DFT results

We ran HSE06 on r2SCAN geometries on an O atom (bonded to 1 In and 2 Ga; to 1 In, 2 Ga and 1 Zn without the defect; 3.65 Å from the defect) at an O vacancy (charge +2; the missing O was bonded to 1 In and 3 Zn; nearest metals Zn at 2.2 Å, In at 2.2 Å, Zn at 2.4 Å, Zn at 2.5 Å and Zn at 3.3 Å) in a-InGaZnO4 (remark: such values missed their lab check; a learned potential made the glass) and found that its ¹⁷O quadrupolar coupling constant C_Q is 5.06 MHz.